DFT results

Calculations on the aqueous cleavage of the Ga-N bond of Ga(OH)2(H2O)-NHGa(OH)2(H2O) (a cluster model of GaN) by OH⁻ (3 further explicit waters, etchant at 1 mol/L, hydrolysis) with r2SCAN-D4/SMD//B3LYP-D4 (remark: this method missed its lab check; the change with temperature is unreliable; the metal has fewer neighbors than in many solids, so may react far more easily than its film; the metal may hold too few waters; ωB97M-V's barriers on metals are below measured ones; forms with a further bridge, which can be much lower, were left out) yield a per-bond log10 TST rate (rate in s⁻¹) for 1 M etchant at T = 80 °C of 3.9.
Calculations on the aqueous hydrolysis of the Si-N bond of Si(NH₂)₂(OH)-NHSiH₃ (Si3N4 cluster model) assisted by F⁻ (3 additional explicit water molecules, 1 M etchant, associative mechanism) with LC-ωPBE-D3(BJ)/SMD//B3LYP-D4 (remark: this method missed its lab check; the change with temperature is unreliable; ωB97M-V's Si-N barriers are far below those from measured etch rates) yield a per-bond log10 TST rate (rate in s⁻¹) for 1 M etchant at T = 80 °C of -0.3.
Calculations on the aqueous cleavage of the Zn-O bond of Zn(OH)(H2O)2-OSn(OH)3 (a cluster model of an oxide of In, Ga, Zn or Sn, such as IGZO or ITO) by water (3 further explicit waters, in pure water, hydrolysis) with ωB97M-V/C-PCM//B3LYP-D4 (remark: this method missed its lab check; the change with temperature is unreliable; the metal has fewer neighbors than in many solids, so may react far more easily than its film; the metal may hold too few waters; ωB97M-V's barriers on metals are below measured ones; forms with a further bridge, which can be much lower, were left out) yield a log10 of the per-bond transition state theory rate in s⁻¹ at 80 °C in pure H2O of 9.0 and a log10 of the per-bond transition state theory rate in s⁻¹ at 160 °C in pure H2O of 9.6.
Calculations on the oxidative reaction of H₂O₂ with the Ge–H bond of GeH(SiH₃)F–H (a molecular model of SiGe) in aqueous medium (explicit solvation by 3 extra waters, 1 molar etchant, oxidation in more than one elementary step) with PBE0-D3(BJ)/SMD//B3LYP-D4 (remark: this method missed its lab check; the change with temperature is unreliable; ωB97M-V's barriers for Ge and SiGe are far above those from measured etch rates) yield a per-bond log10 TST rate (rate in s⁻¹) for 1 M etchant at T = 80 °C of -7.3.
With r2SCAN-D4/SMD//B3LYP-D4, we obtain for aqueous Si-N acid hydrolysis of Si(NH₂)(OH)₂-NH₂ (SiN cluster model) with H₃O⁺ (3 additional explicit water molecules, 1 M etchant, associative mechanism) (remark: this method missed its lab check; the change with temperature is unreliable; ωB97M-V's Si-N barriers are far below those from measured etch rates) a per-bond log10 TST rate (rate in s⁻¹) for 1 M etchant at T = 80 °C of 8.3 and a per-bond log10 TST rate (rate in s⁻¹) for 1 M etchant at T = 160 °C of 9.4.
Calculations on aqueous Si-O scission with HF as the etching species (SiF₃-OSi(OSiH₃)₃ cluster for SiO₂) (3 additional explicit water molecules, 1 M etchant, associative mechanism) with PBE0-D3(BJ)/SMD//B3LYP-D4 (remark: this method missed its lab check; the change with temperature is unreliable) yield a per-bond log10 TST rate (rate in s⁻¹) for 1 M etchant at T = 80 °C of 6.3.
Calculations on the scission of the Si-N bond of SiF₃-NH₂ (a Si3N4 model cluster) by HF₂⁻ in aqueous solution (3 additional explicit water molecules, 1 M etchant, associative mechanism) with PBE0-D3(BJ)/SMD//B3LYP-D4 (remark: this method missed its lab check; the change with temperature is unreliable; another path, with a much lower barrier, may be taken instead; ωB97M-V's Si-N barriers are far below those from measured etch rates) yield a per-bond log10 TST rate (rate in s⁻¹) for 1 M etchant at T = 80 °C of 6.0.
Calculations on the aqueous oxidation of the Ge-Si bond of Ge(SiH3)(OH)2-SiH3 (a cluster model of SiGe) by ClO⁻ (3 further explicit waters, etchant at 1 mol/L, multistep oxidation) with PBE0-D3(BJ)/SMD//B3LYP-D4 (remark: this method missed its lab check; the change with temperature is unreliable; ωB97M-V's barriers for Ge and SiGe are far above those from measured etch rates) yield a per-bond log10 TST rate (rate in s⁻¹) for 1 M etchant at T = 80 °C of 5.6.
With r2SCAN-D4/SMD//B3LYP-D4, we obtain for Si-Si bond oxidation by peracetic acid in water (Si cluster model SiH(OH)₂-SiH₃) (explicit solvation by 3 extra waters, 1 molar etchant, oxidation in more than one elementary step) (remark: this method missed its lab check; the change with temperature is unreliable) a per-bond log10 TST rate (rate in s⁻¹) for 1 M etchant at T = 80 °C of 4.2.
Calculations on the aqueous cleavage of the Si-H bond of SiH(SiH3)2-H (a cluster model of silicon) by HF2⁻ (no further explicit waters, etchant at 1 mol/L, associative path) with ωB97M-V/C-PCM//B3LYP-D4 (remark: this method missed its lab check; the change with temperature is unreliable; with so few waters the separated reactants lie too high, so the etchant seems too reactive) yield a per-bond log10 TST rate (rate in s⁻¹) for 1 M etchant at T = 80 °C of 0.5.
With r2SCAN-D4/SMD//B3LYP-D4, we obtain for attack by H₂O₂, with retention of its O–O bond, that ruptures the Si–O bond of a Si(OH)₃-OSi(OH)₃ cluster representing SiO₂ in aqueous medium (3 additional explicit water molecules, 1 M etchant, associative mechanism) (remark: this method missed its lab check; the change with temperature is unreliable) a per-bond log10 TST rate (rate in s⁻¹) for 1 M etchant at T = 80 °C of 1.0.
With PBE0-D3(BJ)/SMD//B3LYP-D4, we obtain for aqueous Si-O scission with H₂SO₄ as the etching species (Si(OSiH₃)(OH)₂-OSiH₃ cluster for SiO₂) (1 M pre-complexed etchant, +3 explicit H2O, associative route) (remark: this method missed its lab check; the change with temperature is unreliable) a lg(k/s⁻¹) per bond from Eyring theory at 80 °C and c(preassociated etchant) = 1 mol/L of 0.4 and a lg(k/s⁻¹) per bond from Eyring theory at 160 °C and c(preassociated etchant) = 1 mol/L of 0.7.
Calculations on OH⁻-induced Si–O scission of SiF₃-OSi(NH₂)₃ (SiON cluster model) in water (3 additional explicit water molecules, 1 M etchant, associative mechanism) with LC-ωPBE-D3(BJ)/SMD//B3LYP-D4 (remark: this method missed its lab check; the change with temperature is unreliable) yield a per-bond log10 TST rate (rate in s⁻¹) for 1 M etchant at T = 80 °C of 4.6.
With PBE0-D3(BJ)/SMD//B3LYP-D4, we obtain for the aqueous cleavage of the Si-H bond of Si(GeH3)(OH)2-H (a cluster model of SiGe) by OH⁻ (3 further explicit waters, etchant at 1 mol/L, associative path) (remark: this method missed its lab check; the change with temperature is unreliable) a per-bond log10 TST rate (rate in s⁻¹) for 1 M etchant at T = 80 °C of 4.9.
With PBE0-D3(BJ)/SMD//B3LYP-D4, we obtain for the aqueous cleavage of the Si-O bond of Si(OH)2F-OSi(OH)3 (a cluster model of SiO2) by OH⁻ (6 further explicit waters, etchant at 1 mol/L, associative path) (remark: this method missed its lab check; the change with temperature is unreliable) a per-bond log10 TST rate (rate in s⁻¹) for 1 M etchant at T = 80 °C of 5.5.
With r2SCAN-D4/SMD//B3LYP-D4, we obtain for Zr-O bond scission by aqueous OH⁻ in Zr(OH)₃-OSi(OH)₃ (a model cluster for Zr silicate) (hydrolytic pathway, 1 M etchant, 3 added explicit waters) (remark: this method missed its lab check; the change with temperature is unreliable; the metal has fewer neighbors than in many solids, so may react far more easily than its film; the metal may hold too few waters; ωB97M-V's barriers on metals are below measured ones; forms with a further bridge, which can be much lower, were left out) a per-bond log10 TST rate (rate in s⁻¹) for 1 M etchant at T = 80 °C of 6.8.